Computed values

compound	symmetry	case	functional	remark	result
V2W5C2N5	P3m1	-	WC	-	density of states N(E) averaged over approximately E_F ± 0.4 eV 0.332 states/eV per atom
Nb₂ReSe₈Sn	Cm	-	r2SCAN+rVV10	doubtful: it includes the strain energy of another functional's geometry	formation energy -0.61 eV/atom
Ga₂HfSi₄Ti₃	Cm	-	PET-MAD-S 1.6 (machine-learned potential)	-	maximum zone-centre vibrational frequency of the computational cell 488.6 1/cm; alloy formation enthalpy from the Immm parent compounds Hf₂GaSi₂ and Ti₂GaSi₂ 8.966 meV/atom
Fe₂RhTi	-	slab cut parallel to the (110) plane, ~8 Å thick, outermost Fe replaced by Mn	GGA-PBEsol	doubtful	magnetic moment 1.29 μB per atom
IrTa	Pmma	Pt at the Ta position (site 2 of 2), substituted fraction x = 1/12	r²SCAN	-	lattice parameter a 13.75 Å; b-axis length 2.848 Å; cell length c 4.818 Å; average bond length at the dopant site (12 nearest neighbors) 2.798 Å; per-atom volume change ΔV/V_0 -0.873 %
Ni3ZnAl2	P4/mmm	(110) surface, 8.1 Å film	GGA-PBEsol	-	work function 4.84 eV
S₄SnTe	C2/m	-	r2SCAN+D3(BJ)	-	hole effective mass (harmonic mean over directions) 0.630 m_e
aluminium vanadate (AlVO₄)	P2/c	Mg at the Al position, substituted fraction x = 1/4	r²SCAN	doubtful	calculated largest energy gap near the Fermi level 1.263 eV
AsCsNi	P1̄	-	PBEsol+DMFT	-	largest paramagnetic-state d-shell local moment at long times 0.133 Bohr magnetons; largest instantaneous d-shell moment m_inst 1.016 Bohr magnetons; mass enhancement m*/m 1.330
fluorite calcium fluoride	-	Co at the Ca position, substituted fraction x = 1/8	WC	doubtful: it includes the strain energy of another functional's geometry	substitutional energy 7.52 eV
Ca6Mg2N	Fm-3m	neutral N vacancy, 36-atom cell	r²SCAN	-	mean radial shift ⟨Δr⟩ of the defect's first neighbours (negative if inward) 0.209 Å; largest displacement of a host atom 0.209 Å
AlNTaTi(112̄0)	P6̄m2	t_film = 7.5 Å	HSE	-	density of states N(E) averaged over approximately E_F ± 0.2 eV 0.449 states/eV per atom